formula & symmetry & method & remark & electron band mass [m₀] \\
\hline
Ta2MoO8 & Cmm2 & DFT-r2SCAN & doubtful & 2.77 \\